Calculations on [Ce(C<sub>2</sub>H<sub>4</sub>NO<sub>2</sub>)<sub>2</sub>(OH)(H<sub>2</sub>O)<sub>3</sub>](aq) (dodecahedral, doublet, ligand bound by 2 amine N and 2 carboxyl O; ligand, in any protonation state: glycinate) with ωB97M-V/SMD//B3LYP-D4 with no outer waters yield a Ce partial atomic charge (IAO) of 1.33 e, a mean intrinsic atomic orbital charge per glycinate ligand of -0.57 e, an OH ligand charge (IAO) of -0.53 e, an average net charge per water ligand from IAO population analysis of 0.11 e, an IAO partial charge of the most positively charged hydrogen atom of 0.425 e and a Ce spin population of 1.01.